rSCAN gives a free-standing 2D crystal of Al$_{2}$PBr an electron affinity of 4.29 eV.

HSEsol predicts that a free-standing 2D crystal of In$_{2}$S$_{3}$ (keeping the Sb$_{2}$S$_{3}$ lattice) has an electron affinity of 3.97 eV.

GGA-PBEsol predicts that a free-standing 2D crystal of GaBiTe$_{3}$ (remark: doubtful) has an electron affinity of 4.11 eV.

HSE06@PBE predicts that a free-standing 2D crystal of Mo$_{2}$SeS$_{3}$ (+0.8% uniaxial strain along the shortest lattice vector) has an electron affinity of 3.63 eV.

MS2 gives a free-standing 2D crystal of MnI$_{2}$ (+2% uniaxial strain along the shortest lattice vector) an electron affinity of 3.68 eV.

GGA-PBE predicts that a free-standing 2D crystal of Ga$_{4}$Bi$_{2}$Se$_{6}$Te$_{3}$ (keeping the Bi$_{2}$Sb$_{4}$Se$_{6}$Te$_{3}$ lattice) has an electron affinity of 5.43 eV.

GGA-PBEsol gives a free-standing 2D crystal of Ni$_{2}$CoCl$_{6}$ an electron affinity of 5.91 eV.

HSE06 hybrid DFT predicts that a sheet of BAs has an electron affinity of 4.01 eV.